Calculations on petedunnite (CaZnSi<sub>2</sub>O<sub>6</sub>) (under +0.75% shear between [100] and [010]) with r2SCAN meta-GGA yield an electron effective mass of 0.42 m0.
Calculations on Ge2SbGaTe5 (space group P3m1) (-1.5% biaxial strain in the (0001) plane) with rev-vdW-DF2 yield a lattice constant a of 4.132 angstrom, a unit-cell edge length c of 17.04 angstrom, a theoretical density of 6.425 g cm⁻³, an average nearest-neighbor distance ⟨d<sub>NN</sub>⟩ of 2.912 angstrom, a shortest Te–X distance (X in the first shell) of 2.763 angstrom and a longest Te bond length in the first coordination shell of 3.171 angstrom.